First-principles data

Q: What does r²SCAN+U give for LiSrWF8 [I-4]?
A: The net magnetization is 0.09 μB per atom.

Q: What does DFT-r2SCAN give for Ti5WSi4 [P4/m]?
A: The net magnetization is 0.00 μB per atom.

Task: estimate the r²SCAN+rVV10 result for KMg2Zn2As3 [R-3m].
Answer: net magnetization 0.00 μB per atom

Q: What does DFT-r2SCAN give for In2PbP2 [P63/mmc]?
A: The net magnetization is 0.00 μB per atom.

Task: estimate the DFT-r2SCAN result for CaAl2O4 (monocalcium aluminate) [P21/m].
Answer: net magnetization 0.00 μB per atom

Task: estimate the DFT-PBE result for Rb2YIO6 [Fm-3m].
Answer: net magnetization 0.00 μB per atom

Task: estimate the r²SCAN+U result for Na3Ni4O8 [P1] (remark: the magnetic order is undecided).
Answer: net magnetization 0.00 μB per atom

Q: What does DFT-r2SCAN give for CaIr4Ga2 [P42/mnm]?
A: The net magnetization is 0.00 μB per atom.

Task: estimate the DFT-r2SCAN result for LaPd3Pt2 [Cmmm].
Answer: net magnetization 0.00 μB per atom

Q: What does DFT-PBE give for chalcopyrite manganese germanium diarsenide?
A: The net magnetization is 0.00 μB per atom.

Q: What does DFT-r2SCAN give for Ba2CeO4 [P21/c]?
A: The net magnetization is 0.00 μB per atom.

Task: estimate the DFT-r2SCAN result for AgUF6 [P42/mcm].
Answer: net magnetization 0.00 μB per atom

Q: What does r²SCAN+rVV10 give for Sr2HfSe4 [Pbam]?
A: The net magnetization is 0.00 μB per atom.

Task: estimate the DFT-PBE result for K3Au2 [Pnma].
Answer: net magnetization 0.00 μB per atom

Task: estimate the r²SCAN+rVV10 result for LaHS [P63/mmc].
Answer: net magnetization 0.00 μB per atom

Task: estimate the r²SCAN+rVV10 result for Fr2TlBr5 [P4/mmm].
Answer: net magnetization 0.00 μB per atom

Task: estimate the DFT-PBE result for CaY2As2Br2 [R-3m].
Answer: net magnetization 0.00 μB per atom

Task: estimate the r²SCAN+rVV10 result for HfBeZn [Immm].
Answer: net magnetization 0.00 μB per atom

Q: What does DFT-HSE06 give for Ca2ZnAs2 [Cmc21]?
A: The net magnetization is 0.00 μB per atom.

Q: What does DFT-PBE give for ScBe2C2 [P-3m1]?
A: The net magnetization is 0.00 μB per atom.

Q: What does vdW-DF3-opt2 give for Bi2MgTiO6 (bismuth magnesium titanate) [Cm]?
A: The net magnetization is 0.00 μB per atom.

Task: estimate the DFT-r2SCAN result for WCoIr2 [Cmcm].
Answer: net magnetization 0.00 μB per atom

Q: What does DFT-r2SCAN give for Rb2ReO4 [C2/m]?
A: The net magnetization is 0.00 μB per atom.

Q: What does DFT-r2SCAN give for FrAuO2 [Cmcm]?
A: The net magnetization is 0.00 μB per atom.